DFT results

When the second transition state in the aqueous cleavage of the Ga-P bond of Ga(OH)2(H2O)-PH2 (a cluster model of GaP) by H3PO4 (4 further explicit waters, etchant at 1 mol/L, a path on which the metal first binds the new group; at this point: H transfer) is calculated with B3LYP-D4/C-PCM, the internuclear distance of the scissile Ga–P bond to the leaving group is 2.370 Å and the modulus of the imaginary frequency ωi is 1136 cm⁻¹.